DFT results

When MnTe2 [Cmce] (+0.8% biaxial strain in the (001) plane) is calculated with rev-vdW-DF2, the DOS within ~0.2 eV of EF is 0.742 states/eV per atom, the spin polarization near the Fermi level is -16.87 %, the largest on-site spin moment is 2.937 μB, the MAE per atom (> 0 for easy axis) is 0.782 meV atom⁻¹, the MAE density (easy axis if positive) is 4.857 MJ/m³ and the orbital moment of the most magnetic element is 0.073 μB. When unstrained MnTe2 (pyrite, Pa-3) is measured, the ordered moment is 5 μB (for Mn).
We ran DFT-PBEsol on tetragonal PdNi2In [P4/mmm] (-1% biaxial strain in the (001) plane) and found that its DOS within ~0.2 eV of EF is 1.002 states/eV per atom, its average Fermi velocity is 2.499 10⁵ m/s, its spin polarization near the Fermi level is -46.05 %, its largest on-site spin moment is 0.295 μB, its strain energy per atom is 1.496 meV atom⁻¹ and its avg. in-plane stress (+ = tension) is -1.791 GPa.
We ran hybrid DFT (HSE06) on NiAs-type TiSb and found that its DOS within ~0.2 eV of EF is 0.676 states/eV per atom.
When monoclinic NiAg5In4 [C2/m] (+1.2% biaxial strain in the (001) plane) is calculated with HSEsol, the DOS within ~0.2 eV of EF is 0.352 states/eV per atom and the avg. in-plane stress (+ = tension) is 1.185 GPa.
When cubic Mn4N [Pm-3m] (+1.6% uniaxial strain along [111], other dimensions held) is calculated with DFT (r2SCAN), the DOS within ~0.2 eV of EF is 0.839 states/eV per atom, the spin polarization near the Fermi level is -67.43 % and the largest on-site spin moment is 3.981 μB. In experiments on unstrained Mn4N (perovskite type, Pm-3m), the ordered moment is 0.9 μB (for Mn, Mn(f) site, antiparallel to Mn(e)).
We ran DFT-PBEsol on monoclinic V2Cr2C3 [C2/m] (+1% biaxial strain in the (001) plane) and found that its DOS within ~0.2 eV of EF is 0.660 states/eV per atom, its strain energy per atom is 2.734 meV atom⁻¹ and its avg. in-plane stress (+ = tension) is 4.950 GPa.
We ran DFT (r2SCAN) on tetragonal CuFeBi [P4/nmm] and found that its DOS within ~0.2 eV of EF is 0.403 states/eV per atom, its spin polarization near the Fermi level is -22.89 %, its arithmetic mean of the Voigt and Reuss shear moduli is 33.90 GPa, its VRH Young's modulus is 88.42 GPa, its elastic stiffness constant C11 is 130.0 GPa and its elastic stiffness constant C12 is 79.15 GPa.
When hexagonal close-packed Lu (-0.75% uniaxial strain along [11-20]) is calculated with hybrid DFT (HSE06), the DOS within ~0.2 eV of EF is 1.557 states/eV per atom, the average Fermi velocity is 3.159 10⁵ m/s, the strain energy per atom is 0.278 meV atom⁻¹ and the uniaxial stress (tension positive) is -0.453 GPa.